{"compound": "C10H12Br2CuN4O2", "space_group": "P-1, No. 2", "method": "r2SCAN+D3(BJ)-ATM", "magnetization M [μB per atom]": 0.0}
{"compound": "K7In5Sb4O16", "space_group": "P2, No. 3", "method": "SevenNet-0 (machine-learned potential)", "formation energy per atom [eV atom⁻¹]": -1.4}